First-principles data

## rhombohedral AsB3Bi4In2 [R3m]
HSE results
atomic volume: 24.5 Å³ per atom

## trigonal Cd3HgMn2Te6 [P3m1]
HSE results
remark: not the ground state
atomic volume: 34.5 Å³ per atom

## Ti2SiN [R-3m]
rVV10 results
atomic volume: 12.8 Å³ per atom

## orthorhombic CuW2 [Fmmm]
PET-OMAD-S (machine-learned potential) results
atomic volume: 14.4 Å³ per atom

## AgSn2 [Pnnm]
GGA-PBEsol results
atomic volume: 24.8 Å³ per atom

## PbGeSi4 [P3m1]
r²SCAN results
atomic volume: 23.4 Å³ per atom

## tetragonal Hf4W [I4/m]
r²SCAN results
atomic volume: 20.9 Å³ per atom

## monoclinic Bi3Cd3Ga3S2Se [Cm]
GGA-PBEsol results
atomic volume: 28.7 Å³ per atom

## hexagonal AsGe2Ti3Zr3 [P-62m], -1% biaxial strain in the (0001) plane
HISS results
atomic volume: 17.4 Å³ per atom

## rhombohedral Cu3Ir4 [R3], at 10 GPa
SCAN+rVV10 results
atomic volume: 12.3 Å³ per atom

## LuScTi4Co6 [I4/mmm], at 5 GPa
MACE-MPA-0 (machine-learned potential) results
atomic volume: 13.7 Å³ per atom

## orthorhombic O6Pt3Zn [Cmmm]
PET-OMat-S+D3(BJ) (machine-learned potential) results
atomic volume: 11.4 Å³ per atom